Computed values

According to PBEsol on rescaled r²SCAN geometries, a suspended (110)-oriented film, 2.95 nm in thickness, of RuAl [Pm-3m] (14 layers of atoms, upper face decorated with ordered hydrogen adatoms (7.9 nm⁻²), J ∥ [001], T = 300 K) (remark: not checked against measurements; a slightly lower magnetic state may exist) has a ballistic-limit G/W (chemical potential shift Δμ = -0.2 eV) of 44.6 G₀/nm, a ballistic-limit G/W (chemical potential shift Δμ = -0.1 eV) of 45.0 G₀/nm, a ballistic-limit G/W (chemical potential shift Δμ = +0.1 eV) of 42.2 G₀/nm and a ballistic-limit G/W (chemical potential shift Δμ = +0.2 eV) of 38.7 G₀/nm.
According to RPBE on rescaled r²SCAN geometries, a suspended (100)-oriented film, 0.19 nm in thickness, of Ir [Fm-3m] (1 atom thick, at 300 K, current in the [001] direction) (remark: not checked against measurements; the relaxation wasn't fully converged; functionals differ widely on its moments) has a ballistic-limit G/W (chemical potential shift Δμ = -0.2 eV) of 9.41 G₀/nm, a ballistic-limit G/W (chemical potential shift Δμ = -0.1 eV) of 8.30 G₀/nm, a ballistic-limit G/W (chemical potential shift Δμ = +0.1 eV) of 7.94 G₀/nm and a ballistic-limit G/W (chemical potential shift Δμ = +0.2 eV) of 8.49 G₀/nm.
At the PBEsol + non-self-consistent spin-orbit coupling on rescaled r²SCAN geometries level, a suspended (111)-oriented film, 0.67 nm in thickness, of Nb [Im-3m] (d = 7 ML, current parallel to [10-1], T = 300 K) (remark: not checked against measurements; functionals differ widely on its moments) shows a ballistic-limit G/W (chemical potential shift Δμ = -0.2 eV) of 7.18 G₀/nm, a ballistic-limit G/W (chemical potential shift Δμ = -0.1 eV) of 5.53 G₀/nm, a ballistic-limit G/W (chemical potential shift Δμ = +0.1 eV) of 6.21 G₀/nm and a ballistic-limit G/W (chemical potential shift Δμ = +0.2 eV) of 6.34 G₀/nm.
According to RPBE on rescaled r²SCAN geometries, a suspended (110)-oriented film, 3.04 nm in thickness, of NiAl [Pm-3m] (15 layers of atoms, upper face decorated with ordered nitrogen adatoms (8.6 nm⁻²), J ∥ [1-10], T = 300 K) (remark: not checked against measurements) has a ballistic-limit G/W (chemical potential shift Δμ = -0.2 eV) of 23.7 G₀/nm, a ballistic-limit G/W (chemical potential shift Δμ = -0.1 eV) of 24.2 G₀/nm, a ballistic-limit G/W (chemical potential shift Δμ = +0.1 eV) of 24.3 G₀/nm and a ballistic-limit G/W (chemical potential shift Δμ = +0.2 eV) of 24.9 G₀/nm.